Calculated properties

compound  symmetry  method  color coordinate L*  CIELAB a* (+ red, − green)  b* value  C* (CIELAB color)
SrCu2Al2  P4/nmm  r2SCAN meta-GGA  85  5  4  6
CaIn6Ga2  C2/m  r2SCAN meta-GGA  93  0.00  1  1
trigonal CdBiSb  No. 156  r2SCAN+rVV10  91  -1  -2  2
orthorhombic Ba2PdGa5  No. 63  r2SCAN meta-GGA  78  -1  1  1
hexagonal LaIr3Ge2  No. 191  r2SCAN meta-GGA  81  -2  15  15
tetragonal Zr2O  No. 136  r2SCAN meta-GGA  74  1  -1  1
tetragonal ScZr4Zn5  No. 123  r2SCAN meta-GGA  79  -2  4  4
IrAuZn  P4/nmm  r2SCAN meta-GGA  83  0.00  4  4
tetragonal La2Pt3GaGe4  No. 115  r2SCAN meta-GGA  76  2  2  3
orthorhombic TiTa2Pt  No. 40  r2SCAN meta-GGA  85  -2  2  3
trigonal SrMn2O6  No. 162  r2SCAN+U  46  -6  -3  7
hexagonal CaAgSb  No. 194  r2SCAN+rVV10  78  -2  -3  4
tetragonal Mg6InGa  No. 123  r2SCAN meta-GGA  92  3  0.00  3
trigonal Pd4Cu3Ga2  No. 164  r2SCAN meta-GGA  82  1  9  9
orthorhombic ScTeS  No. 63  r2SCAN+rVV10  65  -5  5  7
tetragonal LaScZrIr2  No. 119  r2SCAN meta-GGA  75  0.00  2  2